Simulation summary

Q: What does MACE-MPA-0 (machine-learned potential) give for KNa₃S₄O₁₀ in Pm (remark: doubtful: it relaxed to a cell whose proportions differ from the given one's by over 8%)?
A: The maximum zone-centre vibrational frequency of the computational cell is 1118 cm⁻¹ and the ΔH_mix relative to K₂S₂O₅ (P21/m) and Na₂S₂O₅ (P21/m) is 16.08 meV atom⁻¹.

Task: estimate the HSE result for Zr₂N₂Se in P6₃/mmc (at 4 GPa).
Answer: volume per atom 15 Å³ per atom

Task: estimate the PET-MAD-S 1.6 (machine-learned potential) result for LiScAuGa in F-43m.
Answer: bulk modulus B 93 GPa

Task: estimate the GGA-PBEsol result for Ti₃Nb₂Co in P4/mmm.
Answer: cell parameter a 3.057 Å, lattice parameter c 9.895 Å, density ρ 6.972 g/cm3, mean nearest-neighbour (NN) spacing 2.685 Å and average nearest-neighbor distance around Co (CN = 8) 2.590 Å

Q: What does HISS give for CdZn2S2Se in C222 (+1.5% biaxial strain in the (001) plane)?
A: The calculated minimum vertical band gap is 2.363 eV, the strain energy is 3.396 meV atom⁻¹ and the mean in-plane stress (negative in compression) is 1.776 GPa.

Task: estimate the HSE result for wurtzite aluminium antimonide (+1.5% biaxial strain in the (0001) plane).
Answer: calculated Eg 1.4 eV
As measured, unstrained AlSb (phase not stated) has a band gap of 1.6 eV (indirect, approximate absorption edge, optical absorption).

Task: estimate the HSE12s result for Ti₂FeIr₂PdAl₂ in P-4m2 (-2% biaxial strain in the (001) plane) (remark: doubtful).
Answer: volume per atom 14 Å³ per atom

Q: What does r²SCAN give for ZrPSe in Immm?
A: The mean density of states in a window of roughly ±0.2 eV centred on EF is 0.173 states/eV per atom.

Q: What does PET-MAD-S 1.6 (machine-learned potential) give for MgZn₄Se₃Te₂ in Cm?
A: The bulk modulus B is 51 GPa.

Q: What does GGA-PBEsol give for D019 MoCo₃ in P6₃/mmc?
A: The mean density of states in a window of roughly ±0.4 eV centred on EF is 0.907 states/eV per atom, the spin polarization near EF is -1.27 % and the maximum local spin moment is 0.315 μ_B.

Task: estimate the HSE result for InAl₄N₂As₃ in R3m (on the lattice of InGa4N2As3).
Answer: calculated Eg 0.0 eV

Q: What does PET-OMAD-S (machine-learned potential) give for Y3SnC in Pm-3m?
A: The Voigt–Reuss–Hill shear modulus is 66.01 GPa, the Hill-averaged Young's modulus is 157.3 GPa, the C11 is 190.0 GPa, the C12 is 32.47 GPa, the C44 is 58.64 GPa and the isotropic Poisson ratio (VRH) is 0.192.

Task: estimate the PET-OMAD-S (machine-learned potential) result for Ge4STe3 in R-3m.
Answer: C44 53.47 GPa, isotropic Poisson ratio (VRH) 0.266, longitudinal acoustic velocity (polycrystalline average) 3.973 km s⁻¹, transverse acoustic velocity vT in polycrystalline form 2.244 km s⁻¹ and θD from the mean sound velocity 257.9 K

Q: What does rev-vdW-DF2 give for K₂GeBr₄ in C2/m?
A: The ΔEf is -1.6 eV per atom.

Task: estimate the HSE result for Sr3SSe2 in P-3m1 (+0.5% uniaxial strain along [1-100]).
Answer: lowest Γ-point phonon frequency excluding acoustic modes (imaginary reported as negative) 77.46 cm⁻¹

Task: estimate the r²SCAN+D3(BJ) result for V3GaO8 in Cm (-3.6% uniaxial strain along [010], other dimensions held).
Answer: calculated Eg 0.0 eV

Task: estimate the MACE-MPA-0 (machine-learned potential) result for NaYSSe in R3m.
Answer: C44 17.62 GPa, isotropic Poisson ratio (VRH) 0.236, longitudinal acoustic velocity (polycrystalline average) 4.322 km s⁻¹, transverse acoustic velocity vT in polycrystalline form 2.540 km s⁻¹ and θD from the mean sound velocity 287.7 K

Task: estimate the HSE06+D3 result for silver metaborate in C2/c.
Answer: volume per atom 12 Å³ per atom

Q: What does HSE give for In3AlPSb3 in R3m?
A: The calculated Eg is 0.0 eV.

Q: What does GGA-PBEsol give for Ti₃Pt₂Si in P4/mmm?
A: The volume per atom is 15 Å³ per atom.

Q: What does r²SCAN give for SnNb₄Ge₅ in R3m?
A: The lowest Γ-point phonon frequency excluding acoustic modes (imaginary reported as negative) is 13.03 cm⁻¹.

Q: What does AM05 give for NiAs-type magnesium telluride in P6₃/mmc?
A: The calculated minimum vertical band gap is 1.909 eV.
In the lab, MgTe (zincblende, F-43m) shows a band gap of 3.4 eV (direct, low temperature).

Task: estimate the GGA-PBEsol result for CsRbP₂F₈ in C2 (on the lattice of CsRbAs2F8).
Answer: mean nearest-neighbour (NN) spacing 1.915 Å and avg. NN distance at the P site (4 neighbors) 1.719 Å

Q: What does HSE give for HfTiMnAu in P4mm?
A: The volume per atom is 16 Å³ per atom.

Task: estimate the vdW-DF-cx result for Co₄Ti₃Al in Im-3m.
Answer: magnetic moment per atom 0.2 Bohr magnetons per atom

Q: What does r²SCAN+D3(BJ) give for Sc2SiGeS6 in R3 (remark: without LO-TO splitting)?
A: The highest phonon wavenumber at q = 0 (without LO–TO splitting) is 517 cm⁻¹.

Q: What does GGA-PBEsol give for BaCaZnBi₂ in Cmc2₁?
A: The Voigt–Reuss–Hill shear modulus is 20.63 GPa, the Hill-averaged Young's modulus is 51.73 GPa, the isotropic Poisson ratio (VRH) is 0.254, the longitudinal acoustic velocity (polycrystalline average) is 3.019 km s⁻¹, the transverse acoustic velocity vT in polycrystalline form is 1.735 km s⁻¹ and the θD from the mean sound velocity is 180.7 K.

Q: What does CAM-B3LYP give for SrGeAs₂O₈ in C2/m (remark: without LO-TO splitting)?
A: The highest phonon wavenumber at q = 0 (without LO–TO splitting) is 978 cm⁻¹.

Q: What does r²SCAN give for LiSr₂PO in P4/mmm?
A: The volume per atom is 20 Å³ per atom.

Task: estimate the optPBE-vdW result for Si₅C in P3m1 (+0.8% biaxial strain in the (0001) plane).
Answer: mean density of states in a window of roughly ±0.2 eV centred on EF 0.052 states/eV per atom, strain energy 1.415 meV atom⁻¹ and mean in-plane stress (negative in compression) 1.662 GPa

Q: What does GGA-PBEsol give for Sr3Hg2Mg2P4 in P-3m1?
A: The lowest Γ-point phonon frequency excluding acoustic modes (imaginary reported as negative) is 45.03 cm⁻¹.

Q: What does MS2 give for ScCuSn in P6₃mc (remark: doubtful: it includes the strain energy of another functional's geometry)?
A: The ΔEf is -0.6 eV per atom.